| compound | method | remark | result |
|---|---|---|---|
| ionization equilibrium [SiF(OH)3] + H2O ⇌ H⁺ + [SiF(OH)4]⁻ in water | DLPNO-CCSD(T)/CBS//B3LYP-D4 plus ωB97M-V/SMD solvation with no outer waters and a literature proton hydration energy | the same calculation in ωB97M-V/SMD missed its lab check; the method's mean absolute error on like measurements is 4.4 log units | pK_a at 25 °C 12.0 |
| the aqueous equilibrium [CoF3(H2O)3] ⇌ [CoF3(OH)(H2O)2]⁻ + H⁺ | PBE0-D3(BJ)/SMD//B3LYP-D4 with 12 explicit outer waters | the same calculation in ωB97M-V/SMD missed its lab check; the method's mean absolute error on like measurements is 2.2 log units; a species may have a lower form; a structure keeps a stray imaginary mode | pK_a at 25 °C 8.1 |
| the aqueous equilibrium [MnO3(OH)]⁻ ⇌ [MnO4]²⁻ + H⁺ | ωB97M-V/SMD//B3LYP-D4 with 12 explicit outer waters | this method missed its lab check; the method's mean absolute error on like measurements is 1.6 log units; a relaxation didn't converge | pK_a at 25 °C 7.2; ΔG°_rxn(25 °C) 41.4 kJ/mol |
| the aqueous equilibrium [Sb(OH)3] + H2O ⇌ [Sb(OH)4]⁻ + H⁺ | ωB97M-V/SMD//B3LYP-D4 with 12 explicit outer waters | this method missed its lab check; the method's mean absolute error on like measurements is 1.6 log units | pK_a at 25 °C 12.2; ΔG°_rxn(25 °C) 69.7 kJ/mol |